{"formula": "MoReS3Se", "sg": "Pm", "case": "nanosheet, 1-layer-thick film", "xc": "PBE+D3(BJ)", "remark": "doubtful", "workfunction [eV]": 4.61}
{"formula": "Ta2Nb4C3", "sg": "Cm", "case": "Hf_Ta defect (site 2 of 2), substitution level 1/6", "xc": "LDA", "mean density of states in a window of roughly ±0.4 eV centred on E_F [states/eV per atom]": 0.471}
{"formula": "CaF2", "sg": "Pnma", "case": "(010) surface, 7.1 Å film", "xc": "r2SCAN", "specific surface energy [J m-2]": 0.69, "lab value": "CaF2 (phase not stated): surface energy = 0.45 J/m² (78 K)"}
{"formula": "ordered GaP0.4As0.6", "sg": "Imm2", "xc": "PBEsol", "remark": "doubtful", "mean high-frequency relative permittivity": 12.61, "n_avg (long-wavelength limit, mean over directions)": 3.551}
{"formula": "cubic TiH2", "xc": "PBEsol", "mean density of states in a window of roughly ±0.4 eV centred on E_F [states/eV per atom]": 0.458}
{"formula": "Ba2SrPt3Sb3", "sg": "R32", "xc": "PBEsol", "polycrystalline P-wave velocity [km s⁻¹]": 3.341, "aggregate shear-wave velocity V_S [km s⁻¹]": 1.632, "θ_D from the mean sound velocity [K]": 179.8}
{"formula": "IrRhAl2", "sg": "P4/mmm", "xc": "r2SCAN", "length of lattice vector a [Å]": 2.984, "cell length c [Å]": 5.977}
{"formula": "B4PN3", "case": "sheet", "xc": "PBE", "CBM depth below vacuum [eV]": 2.42}
{"formula": "YGa2AlN4", "sg": "Pm", "xc": "revPBE", "remark": "doubtful: it includes the strain energy of another functional's geometry", "formation enthalpy [eV per atom]": -0.63}
{"formula": "NbMoCN", "sg": "P3m1", "case": "Sb_Mo defect, 11.1% Sb doping", "xc": "WC", "mean density of states in a window of roughly ±0.4 eV centred on E_F [states/eV per atom]": 0.398}
{"formula": "Ga3AlN2P2", "sg": "Cm", "xc": "PET-MAD-S 1.6+D3(BJ) (machine-learned potential)", "volume [Å³ per atom]": 15.1}
{"formula": "MoSiC2", "sg": "P3m1", "xc": "r2SCAN", "length of lattice vector a [Å]": 3.107, "cell length c [Å]": 10.98}
{"formula": "PdSe2", "sg": "Pa-3", "case": "(010) facet, 9.4 Å thin film", "xc": "PBE", "mean density of states in a window of roughly ±0.2 eV centred on E_F [states/eV per atom]": 0.413}
{"formula": "ordered Hf0.75Ti0.25O2", "sg": "Immm", "xc": "LDA", "length of lattice vector a [Å]": 6.247, "b [Å]": 6.690, "cell length c [Å]": 6.691, "mass density [g/cc]": 8.449, "mean NN distance [Å]": 1.995, "separation of the closest pair of atoms [Å]": 1.956}
{"formula": "CuSnP2", "sg": "I-42d", "xc": "PET-OMAD-S (machine-learned potential)", "volume [Å³ per atom]": 20.7}
{"formula": "PtNiGe2", "sg": "P21/m", "xc": "PBE", "remark": "doubtful: it includes the strain energy of another functional's geometry", "formation enthalpy [eV per atom]": -0.38}